loss of one H atom from adsorbed CNH2 to the Ru(0001) surface, leaving CNH* and H*
functional: harmonic transition-state theory on rev-vdW-DF2
remark: this method missed its lab check on barriers
log10 of the rate constant of the forward reaction in s⁻¹ at 200 °C: 2.7
log10 of the rate constant of the forward reaction in s⁻¹ at 300 °C: 4.6
log10 of the rate constant of the forward reaction in s⁻¹ at 400 °C: 6.0
base-10 logarithm of the per-site reverse rate constant in s⁻¹ at 300 °C and unit coverages: 4.5

the reaction NH3* + O* → NH2* + OH* on Mo(110)
functional: harmonic transition-state theory on r2SCAN+rVV10//rev-vdW-DF2
remark: the same calculation in rev-vdW-DF2 missed its lab check on barriers; the barrier may be too low, as DFT didn't follow the whole path; a lower minimum lies just before the saddle
log10 of the site-normalized forward rate constant in s⁻¹ at unit coverages, 200 °C: 3.0
log10 of the site-normalized forward rate constant in s⁻¹ at unit coverages, 300 °C: 4.6
log10 of the site-normalized forward rate constant in s⁻¹ at unit coverages, 400 °C: 5.7